First-principles data

amorphous Ga-Zn oxide (Ga:Zn = 1:1), O atom (bonded to 3 Ga; 2.95 Å from the defect) at an O vacancy (charge +2; the missing O was bonded to 1 Ga and 2 Zn; nearest metals Zn at 2.5 Å, Zn at 2.5 Å, Ga at 2.8 Å, Ga at 3.1 Å and Ga at 3.4 Å)
functional: LAK on r2SCAN geometries
remark: such values missed their lab check; a learned potential made the glass; includes a lasting rearrangement of the glass
quadrupole coupling C_Q of ¹⁷O: 5.61 MHz

amorphous In-Ga-O with In:Ga = 1:5, O atom (bonded to 3 Ga; 2.98 Å from the defect) at an O vacancy (charge +2; the missing O was bonded to 2 Ga; nearest metals Ga at 2.7 Å, Ga at 2.7 Å, Ga at 2.9 Å, Ga at 2.9 Å and Ga at 3.4 Å)
functional: r2SCAN
remark: such values missed their lab check; a learned potential made the glass; includes a lasting rearrangement of the glass
quadrupole coupling C_Q of ¹⁷O: 5.74 MHz
field-gradient asymmetry η: 0.28

amorphous In-Ga-Zn oxide (In:Ga:Zn = 3:2:1), O atom (neighbours Ga at 1.89 Å (which has 4 O), Ga at 1.90 Å (3 O), In at 2.14 Å (5 O), In at 2.45 Å (6 O); 2.51 Å from the defect) at an O vacancy holding one H (charge +1; as H on metal; the missing O was bonded to 2 In and 2 Ga; nearest metals Ga at 1.8 Å, Ga at 2.1 Å, In at 2.5 Å, In at 2.6 Å and In at 3.6 Å)
functional: HSE06 on r2SCAN geometries
remark: such values missed their lab check; a learned potential made the glass
quadrupole coupling C_Q of ¹⁷O: 4.17 MHz
field-gradient asymmetry η: 0.56

amorphous InGaZnO₄ quenched at 3 K/ps, O atom (bonded to 1 In, 1 Ga and 1 Zn at 1.82 to 2.15 Å), defect-free quenched configuration #6
functional: r2SCAN
remark: such values missed their lab check; a learned potential made the glass
quadrupole coupling C_Q of ¹⁷O: 3.41 MHz
field-gradient asymmetry η: 0.41

amorphous Ga₂O₃, O atom (bonded to 3 Ga; 2.74 Å from the defect) (the higher in coupling of 2 such) at interstitial H (charge -1; as H on metal; nearest metals Ga at 1.6 Å, Ga at 1.8 Å, Ga at 2.8 Å, Ga at 2.8 Å and Ga at 3.0 Å)
functional: HSE06 on r2SCAN geometries
remark: such values missed their lab check; a learned potential made the glass; usually not the lowest form at this charge; includes a lasting rearrangement of the glass
quadrupole coupling C_Q of ¹⁷O: 6.31 MHz

amorphous In-Zn-O with In:Zn = 5:1, O atom (bonded to 4 In; 3.05 Å from the defect) at an O vacancy (charge 0; the missing O was bonded to 3 In; nearest metals In at 1.6 Å, In at 1.7 Å, In at 2.0 Å and In at 3.8 Å)
functional: r2SCAN
remark: such values missed their lab check; a learned potential made the glass
quadrupole coupling C_Q of ¹⁷O: -1.70 MHz
field-gradient asymmetry η: 0.87

amorphous In-Ga-Zn oxide (In:Ga:Zn = 2:3:1), O atom (bonded to 1 In and 2 Ga; 3.07 Å from the defect) at an O vacancy (charge +2; the missing O was bonded to 3 In; nearest metals In at 2.2 Å, In at 2.4 Å, In at 2.7 Å, Ga at 2.8 Å and Zn at 3.3 Å)
functional: LAK on r2SCAN geometries
remark: such values missed their lab check; a learned potential made the glass
quadrupole coupling C_Q of ¹⁷O: 5.88 MHz

amorphous In-Zn-O with In:Zn = 2:1, O atom (bonded to 3 In and 1 Zn at 2.11 to 2.17 Å), defect-free quenched configuration #7
functional: r2SCAN
remark: such values missed their lab check; a learned potential made the glass
quadrupole coupling C_Q of ¹⁷O: 2.23 MHz
field-gradient asymmetry η: 0.44

amorphous In-Ga-O with In:Ga = 3:1, O atom (bonded to 3 In and 1 Ga; 3.92 Å from the defect) at interstitial H (charge -1; as a hydroxyl; nearest metals Ga at 2.3 Å, Ga at 2.4 Å, In at 2.8 Å, In at 3.0 Å and In at 3.1 Å)
functional: r2SCAN
remark: such values missed their lab check; a learned potential made the glass; it may ionize in a larger cell; metals trap two of the electrons, and in HSE06 such forms are almost never as stable as charge +1
quadrupole coupling C_Q of ¹⁷O: 1.80 MHz
field-gradient asymmetry η: 0.64

amorphous In-Zn-O with In:Zn = 1:5, O atom (bonded to 1 In and 3 Zn; 2.90 Å from the defect) at an O vacancy with one H 3.5 Å away (charge -1; as H on metal; the missing O was bonded to 1 In and 3 Zn; the metals nearest to the vacant site are In at 1.6 Å, Zn at 1.9 Å, Zn at 2.6 Å, Zn at 2.6 Å and Zn at 3.0 Å)
functional: r2SCAN
remark: such values missed their lab check; a learned potential made the glass; metals trap two of the electrons, and in HSE06 such forms are almost never as stable as charge +1; includes a lasting rearrangement of the glass
quadrupole coupling C_Q of ¹⁷O: 2.49 MHz
field-gradient asymmetry η: 0.69

amorphous In-Ga-Zn-O (In:Ga:Zn = 3:1:1), O atom (bonded to 2 In and 2 Zn; 3.54 Å from the defect) at interstitial H (charge +1; as a hydroxyl; nearest metals In at 2.3 Å, In at 2.6 Å, In at 2.7 Å, In at 2.9 Å and In at 3.3 Å)
functional: LAK on r2SCAN geometries
remark: such values missed their lab check; a learned potential made the glass; includes a lasting rearrangement of the glass
quadrupole coupling C_Q of ¹⁷O: 3.62 MHz

amorphous In-Zn-O with In:Zn = 1:2, O atom (bonded to 4 Zn; 3.71 Å from the defect) at interstitial H (charge -1; as a hydroxyl; nearest metals Zn at 2.2 Å, Zn at 2.2 Å, Zn at 2.6 Å, In at 2.7 Å and In at 2.9 Å)
functional: r2SCAN
remark: such values missed their lab check; a learned potential made the glass; it may ionize in a larger cell; metals trap two of the electrons, and in HSE06 such forms are almost never as stable as charge +1
quadrupole coupling C_Q of ¹⁷O: 1.87 MHz
field-gradient asymmetry η: 0.33

amorphous In-Ga-Zn-O (In:Ga:Zn = 2:1:3), O atom (bonded to 1 In, 1 Ga and 2 Zn; 2.90 Å from the defect) at interstitial H (charge -1; as H on metal; nearest metals Zn at 1.7 Å, In at 1.9 Å, Zn at 2.9 Å, Zn at 3.4 Å and Ga at 3.5 Å)
functional: r2SCAN
remark: such values missed their lab check; a learned potential made the glass; usually not the lowest form at this charge; includes a lasting rearrangement of the glass
quadrupole coupling C_Q of ¹⁷O: -1.97 MHz
field-gradient asymmetry η: 0.56

amorphous In-Ga-Zn-O (In:Ga:Zn = 10:1:1), O atom (bonded to 4 In; 2.90 Å from the defect) at an O vacancy (charge +2; the missing O was bonded to 4 In; nearest metals In at 2.3 Å, In at 2.5 Å, In at 2.5 Å, In at 3.1 Å and In at 3.6 Å)
functional: HSE06 on r2SCAN geometries
remark: such values missed their lab check; a learned potential made the glass
quadrupole coupling C_Q of ¹⁷O: -4.42 MHz

amorphous In-Ga-O with In:Ga = 1:2, O atom (bonded to 1 In and 2 Ga; 3.92 Å from the defect) at interstitial H (charge +1; as a hydroxyl; nearest metals Ga at 2.4 Å, In at 2.8 Å, Ga at 2.8 Å, In at 3.0 Å and Ga at 3.1 Å)
functional: r2SCAN
remark: such values missed their lab check; a learned potential made the glass
quadrupole coupling C_Q of ¹⁷O: 4.68 MHz
field-gradient asymmetry η: 0.21

amorphous Ga-Zn oxide (Ga:Zn = 1:2), O atom (bonded to 1 Ga and 3 Zn; 3.41 Å from the defect) at an O vacancy (charge 0; the missing O was bonded to 2 Ga and 1 Zn; nearest metals Zn at 1.5 Å, Ga at 1.9 Å, Ga at 2.4 Å, Ga at 2.9 Å and Zn at 3.2 Å)
functional: LAK on r2SCAN geometries
remark: such values missed their lab check; a learned potential made the glass; includes a lasting rearrangement of the glass
quadrupole coupling C_Q of ¹⁷O: 3.42 MHz

amorphous In-Ga-Zn-O (In:Ga:Zn = 1:2:1), O atom (bonded to 2 Ga and 1 Zn; 2.83 Å from the defect) at an O vacancy with one H 3.9 Å away (charge -1; as H on metal; the missing O was bonded to 1 In and 2 Ga; the metals nearest to the vacant site are In at 1.4 Å, Ga at 1.7 Å, Zn at 2.2 Å, Ga at 2.8 Å and Zn at 3.6 Å)
functional: HSE06 on r2SCAN geometries
remark: such values missed their lab check; a learned potential made the glass; metals trap two of the electrons, and in HSE06 such forms are almost never as stable as charge +1
quadrupole coupling C_Q of ¹⁷O: 4.35 MHz

amorphous In-Ga-O with In:Ga = 2:1, O atom (bonded to 1 In and 2 Ga at 1.84 to 2.20 Å), defect-free quenched configuration #6
functional: r2SCAN
remark: such values missed their lab check; a learned potential made the glass
quadrupole coupling C_Q of ¹⁷O: 5.54 MHz
field-gradient asymmetry η: 0.12

amorphous In-Zn-O with In:Zn = 1:1, O atom (bonded to 2 In and 2 Zn at 1.88 to 2.23 Å), defect-free quenched configuration #6
functional: HSE06 on r2SCAN geometries
remark: such values missed their lab check; a learned potential made the glass
quadrupole coupling C_Q of ¹⁷O: -1.35 MHz

amorphous In-Zn-O with In:Zn = 1:3, O atom (bonded to 2 In and 2 Zn; 3.35 Å from the defect) at an O vacancy holding one H (charge -1; as H on metal; the missing O was bonded to 2 In and 2 Zn; nearest metals Zn at 2.1 Å, In at 2.2 Å, In at 2.3 Å, Zn at 2.8 Å and Zn at 3.0 Å)
functional: HSE06 on r2SCAN geometries
remark: such values missed their lab check; a learned potential made the glass; it may ionize in a larger cell; metals trap two of the electrons, and in HSE06 such forms are almost never as stable as charge +1
quadrupole coupling C_Q of ¹⁷O: 3.76 MHz

amorphous Ga-Zn oxide (Ga:Zn = 2:1), O atom (bonded to 2 Ga and 1 Zn; 3.05 Å from the defect) at interstitial H (charge -1; as H on metal; nearest metals Ga at 1.6 Å, Zn at 1.8 Å, Zn at 3.0 Å, Ga at 3.4 Å and Ga at 3.4 Å)
functional: HSE06 on r2SCAN geometries
remark: such values missed their lab check; a learned potential made the glass; usually not the lowest form at this charge
quadrupole coupling C_Q of ¹⁷O: 5.22 MHz

amorphous Ga-Zn-O with Ga:Zn = 1:5, O atom (bonded to 4 Zn; 3.27 Å from the defect) at an O vacancy (charge +2; the missing O was bonded to 2 Ga and 1 Zn; nearest metals Ga at 1.9 Å, Zn at 2.2 Å, Zn at 3.3 Å, Zn at 3.5 Å and Zn at 3.5 Å)
functional: r2SCAN
remark: such values missed their lab check; a learned potential made the glass; includes a lasting rearrangement of the glass
quadrupole coupling C_Q of ¹⁷O: 3.24 MHz
field-gradient asymmetry η: 0.50

amorphous In-Ga-O with In:Ga = 1:1, O atom (bonded to 3 Ga; 2.72 Å from the defect) at an O vacancy with one H 3.7 Å away (charge -1; as H on metal; the missing O was bonded to 1 In and 2 Ga; the metals nearest to the vacant site are In at 1.5 Å, In at 2.0 Å, In at 2.4 Å, In at 3.3 Å and Ga at 3.3 Å)
functional: LAK on r2SCAN geometries
remark: such values missed their lab check; a learned potential made the glass; it may ionize in a larger cell; metals trap two of the electrons, and in HSE06 such forms are almost never as stable as charge +1
quadrupole coupling C_Q of ¹⁷O: 5.24 MHz

amorphous In₂O₃, O atom (bonded to 4 In; 3.82 Å from the defect) at interstitial H (charge -1; as a hydroxyl; nearest metals In at 2.6 Å, In at 2.7 Å, In at 2.7 Å, In at 2.7 Å and In at 2.9 Å)
functional: HSE06 on r2SCAN geometries
remark: such values missed their lab check; a learned potential made the glass; it may ionize in a larger cell; metals trap two of the electrons, and in HSE06 such forms are almost never as stable as charge +1
quadrupole coupling C_Q of ¹⁷O: -1.03 MHz